formula	symmetry	case	method	remark	result
HfTaNbWSi2	Cm	-	r²SCAN+D3(BJ)-ATM	-	density of states N(E) averaged over approximately E_F ± 0.4 eV 0.584 states/eV per atom; energy of mixing ΔE_mix (reference states: HfTa₂WSi₂ and HfNb₂WSi₂, both in space group Fmm2) -0.437 meV atom⁻¹
SnPtS2Se2	C2	In substituting for Sn, 1 in 4	HSE	-	calculated energy gap between occupied and unoccupied states 0.000 eV
RhCo₂ intermetallic	#227	neutral cobalt vacancy (V_Co), 24-atom cell, Co-rich	GGA-PBEsol	-	formation energy 0.9 eV
LaNi₄B (lanthanum nickel boride)	#191	gallium-on-boron substitution (Ga_B), 1 in 6	r²SCAN	-	energy of substitution 1.1 eV
Pd4Au4Bi	I4/mmm	-	r²SCAN+SOC	-	calculated E_g 0.0 eV
TiTaRu4Al2	P4/mmm	neutral Ti vacancy, 32-atom cell, from the pure elements	SOGGA	doubtful: it includes the strain energy of another functional's geometry	formation energy 5.5 eV
BaPdI4O12	P1	neutral O vacancy (site 4 of 12), 36-atom cell, from the pure elements	r²SCAN	-	formation energy 1.8 eV
ordered ScTe₀.₇₅Se₀.₂₅	#12	-	GGA-PBEsol	-	enthalpy of formation -1.3 eV atom⁻¹